Calculated properties

[Ce(H3SiO4)(H2O)7]³⁺ in aqueous solution, square antiprismatic, singlet, ligand bound by 1 O, protonated at O ×3; ligand, in any protonation state: silicate
functional: B3LYP-D4/C-PCM with no outer waters
length of the cerium–oxygen bond to the ligand: 2.079 Å
d_min(Ce–OH2): 2.449 Å
longest Ce–water bond distance: 2.487 Å